Pd3Cu [Cmmm, orthorhombic], under biaxial strain of +1.6% in the (001) plane, other dimensions fixed | MEAM (force field) | total energy per atom referenced to zero strain: 8.424 meV atom⁻¹ | half-trace of the in-plane stress tensor (compression negative): 5.816 GPa